DFT results

According to PET-OMAD-S+D3(BJ) (machine-learned potential), the cristobalite-type germanium dioxide(100) surface (space group P4$_{1}$2$_{1}$2, tetragonal) (7.5 Å film) has an E$_{surf}$ of 0.7 J/m2. According to DFT (PBEsol), the (100) surface of SrScPd2Al (space group I-4m2) (8.5 Å film) has an E$_{surf}$ of 1.1 J/m2. At the HSE06 hybrid DFT level, the Zn$_{2}$Cd$_{3}$S$_{5}$(100) surface (space group Imm2, orthorhombic) (5.9 Å film) shows a calculated band gap E$_{g}$ of 2.9 eV. According to DFT-LDA, the VCsSe$_{2}$(001) surface (space group C2/c, monoclinic) (10.6 Å film) has an electron affinity of 3.5 eV. According to HISS, a (010) film of Ga$_{2}$Sr$_{2}$BaSi$_{2}$ (about 12 Å thick (on the ordered crystal's own axes), with Ca for the outermost Ba) has a work function of 3.4 eV. At the r2SCAN meta-GGA level, the CaAs$_{2}$(010) surface (space group P2$_{1}$/m, monoclinic) (7.5 Å film) shows a work function of 4.0 eV. At the PBEsol+DMFT level, Ga$_{2}$MnS$_{2}$Se$_{2}$ (space group P1, triclinic) shows a max. long-lived d moment (PM state) of 4.798 μB and a largest instantaneous d-electron local moment of 4.819 μB. According to HSE06 hybrid DFT, MgCd5Te6 (space group P2) has a calculated max. energy gap near E$_{F}$ of 1.763 eV and a calculated energy gap between occupied and unoccupied states of 1.763 eV.